With DFT-r2SCAN, we obtain for KTb$_{2}$CuS$_{4}$ (#63) a hole eff. mass (a direction) of 0.45 m_e, a c-axis hole effective mass of 1.5 m_e and a hole eff. mass (b direction) of 5.2 m_e.

Calculations on KCrO$_{3}$F (potassium fluorochromate) (#1) with DFT-r2SCAN yield a hole effective mass m$_{h}$* at 5° from [010] of 8.0 m_e and a hole mass 17° off [111] of 33 m_e.

With r²SCAN+rVV10, we obtain for Sr$_{2}$Sb$_{2}$O$_{2}$Te$_{3}$ (#12) an effective mass of holes at 11° to the bc-plane normal of 0.14 m_e, a hole eff. mass (b direction) of 0.26 m_e and a m$_{h}$* (11° from c) of 0.86 m_e.

Calculations on Cs$_{5}$H$_{4}$Br (#12) with r²SCAN+rVV10 yield a hole eff. mass (b direction) of 1.2 m_e, a m$_{h}$* (2° from c) of 2.2 m_e and an effective mass of holes at 2° to the bc-plane normal of 4.6 m_e.

With DFT-r2SCAN, we obtain for KPbInF$_{6}$ (#74) a hole eff. mass (a direction) of 1.3 m_e and a hole eff. mass (b direction) of 10 m_e.

Calculations on Ba2Mg7F18 (P-1) with DFT-r2SCAN yield a hole mass 9° off [110] of 18 m_e and a hole mass 19° off [1$\bar{1}$0] of 35 m_e.

With r²SCAN+rVV10, we obtain for K$_{2}$UNpS$_{6}$ (#14) a hole eff. mass (b direction) of 0.75 m_e, an effective mass of holes at 14° to the ab-plane normal of 0.79 m_e and a m$_{h}$ at 14° to [100] of 1.2 m_e.

With r²SCAN+U, we obtain for Br2Cl4Tl2U (C2/m, No. 12) an effective mass of holes at 12° to the ab-plane normal of 5.8 m_e, a m$_{h}$ at 12° to [100] of 8.1 m_e and a hole eff. mass (b direction) of 16 m_e.

Calculations on LaPrI$_{6}$ (#38) with r²SCAN+rVV10 yield a hole eff. mass (a direction) of 0.32 m_e, a c-axis hole effective mass of 1.7 m_e and a hole eff. mass (b direction) of 2.5 m_e.

With r²SCAN+rVV10, we obtain for CsKSeS (#156) a hole effective mass in the ab plane of 14 m_e and a c-axis hole effective mass of 1.4 m_e.

Calculations on Rb2GeW3O12 (C2) with DFT-r2SCAN yield a m$_{h}$ at 16° to [100] of 1.6 m_e, an effective mass of holes at 16° to the ab-plane normal of 3.5 m_e and a hole eff. mass (b direction) of 4.4 m_e.

Calculations on BaAgPuS$_{3}$ (#63) with r²SCAN+rVV10 yield a c-axis hole effective mass of 0.67 m_e, a hole eff. mass (a direction) of 1.4 m_e and a hole eff. mass (b direction) of 4.9 m_e.

With r²SCAN+rVV10, we obtain for TlPbPrBr6 (P-31c) a hole effective mass in the ab plane of 0.87 m_e and a c-axis hole effective mass of 1.3 m_e.

Calculations on C$_{11}$H$_{20}$Cl$_{3}$GaN$_{2}$ (#2) with r²SCAN+rVV10 yield a hole mass 26° off [111] of 5.5 m_e, a m$_{h}$* (16° from c) of 15 m_e and a hole mass 9° off [1$\bar{1}$0] of 32 m_e.

Calculations on BaCaBiBr (#166) with r²SCAN+rVV10 yield a hole effective mass in the ab plane of 3.8 m_e and a c-axis hole effective mass of 26 m_e.

With DFT-r2SCAN, we obtain for Cs$_{3}$BSe$_{3}$O$_{12}$ (#14) a m$_{h}$* (2° from c) of 41 m_e.

Calculations on Rb$_{4}$PdO$_{2}$ (#166) with r²SCAN+rVV10 yield a hole effective mass in the ab plane of 20 m_e and a c-axis hole effective mass of 12 m_e.

With DFT-r2SCAN, we obtain for ZnSnTeO$_{6}$ (#150) a hole effective mass in the ab plane of 8.5 m_e and a c-axis hole effective mass of 3.0 m_e.

Calculations on Tl$_{2}$CN$_{2}$ (thallium carbodiimide) (#2) with r²SCAN+rVV10 yield a hole mass 18° off [1$\bar{1}$0] of 0.44 m_e, a hole mass 11° off [11$\bar{1}$] of 0.79 m_e and a hole mass 24° off [111] of 1.6 m_e.

With DFT-r2SCAN, we obtain for BaMgBe2F8 (C2/m) a hole eff. mass (b direction) of 2.7 m_e and a hole eff. mass (a direction) of 3.8 m_e.

Calculations on CsHgIrF6 (P312) with DFT-r2SCAN yield a hole effective mass in the ab plane of 36 m_e.

Calculations on Bi3O4Br (Pnna) with DFT-r2SCAN yield a c-axis hole effective mass of 3.0 m_e, a hole eff. mass (a direction) of 3.6 m_e and a hole eff. mass (b direction) of 30 m_e.

Calculations on CaMg14MnO16 (Pmmm) with r²SCAN+U yield a hole eff. mass (a direction) of 2.5 m_e.

Calculations on C$_{30}$H$_{30}$O$_{4}$ (#2) with r²SCAN+rVV10 yield a c-axis hole effective mass of 0.90 m_e and a m$_{h}$ at 8° to [100] of 17 m_e.

With r²SCAN+rVV10, we obtain for C$_{3}$H$_{12}$GaP (#11) a c-axis hole effective mass of 0.65 m_e, a m$_{h}$* (⊥ bc plane) of 8.2 m_e and a hole eff. mass (b direction) of 16 m_e.

Calculations on C$_{6}$H$_{9}$GdO$_{9}$ (#4) with r²SCAN+rVV10 yield a hole eff. mass (b direction) of 2.4 m_e, an effective mass of holes at 16° to the bc-plane normal of 4.2 m_e and a m$_{h}$* (16° from c) of 7.2 m_e.

Calculations on In$_{2}$SnTe (#122) with r²SCAN+rVV10 yield a hole effective mass in the ab plane of 0.46 m_e and a c-axis hole effective mass of 0.50 m_e.

With DFT-r2SCAN, we obtain for LaGd(PO$_{4}$)$_{2}$ (#119) a hole effective mass in the ab plane of 2.8 m_e and a c-axis hole effective mass of 6.5 m_e.

With r²SCAN+rVV10, we obtain for CeSe2Br2 (P-1) a hole mass 19° off [1$\bar{1}$1] of 3.5 m_e, a hole effective mass m$_{h}$* at 4° from [010] of 16 m_e and an effective mass of holes at 19° to the bc-plane normal of 20 m_e.

Calculations on Li$_{3}$RhO$_{3}$ (#148) with DFT-r2SCAN yield a hole effective mass in the ab plane of 3.4 m_e and a c-axis hole effective mass of 11 m_e.

Calculations on C$_{7}$H$_{11}$ClN$_{2}$OS (#5) with r²SCAN+rVV10 yield a hole mass 7° off [10$\bar{1}$] of 11 m_e, a hole eff. mass (b direction) of 17 m_e and an effective mass of holes at 27° to the ab-plane normal of 25 m_e.

With r²SCAN+rVV10, we obtain for Ba$_{2}$N$_{2}$S (#15) a m$_{h}$* (8° from c) of 1.9 m_e, a hole eff. mass (b direction) of 2.0 m_e and an effective mass of holes at 8° to the bc-plane normal of 13 m_e.